First-principles data

Q: What does HSE06 on r2SCAN geometries give for an H that isn't a hydroxyl's at interstitial H (charge 0; with a neutral H atom or a hole on O) in a-InGaZnO4 (remark: a learned potential made the glass; such forms are almost never the stable ones; some sites aren't minima in HSE06; most sites ionize in HSE06)?
A: The mean ¹H A_iso over 17 sites is 952 MHz, the minimum isotropic ¹H HFCC across 17 sites is 597 MHz, the isotropic ¹H HFCC (max. of 17 sites) is 1172 MHz, the 1σ scatter of the ¹H Fermi contact coupling over 17 sites is 190 MHz, the isotropic ¹H hyperfine coupling (mean over the 4 sites where it's bonded to 1 In and 1 Zn) is 764 MHz and the isotropic ¹H hyperfine coupling (mean over the 9 sites where it's bonded to 1 Zn) is 1096 MHz.